Formula & Symmetry & Case & Functional & Result \\
\hline
1T'-TaTe2 & C2/m & - & PBE+D3(BJ) & DOS near EF (about ±0.4 eV) 0.373 states/eV per atom \\
Ag3Cu3Al2 & R-3m & - & PBE & V/N 15.0 A^3/atom \\
Fe-Co-Ni compound Fe2Co3Ni3 & No. 47 & +1.2% [100] uniaxial strain & PBE & DOS near EF (about ±0.2 eV) 0.847 states/eV per atom; spin polarisation in the vicinity of the Fermi level -63.69 %; largest atomic spin magnetic moment 2.708 μ_B; E(ε) − E(0) 0.599 meV atom⁻¹; σ_uniaxial (tensile > 0) 1.674 GPa \\
lead iron tin oxide PbFe2SnO6 & No. 123 & - & PBEsol & net spin moment 0.65 μ_B/atom \\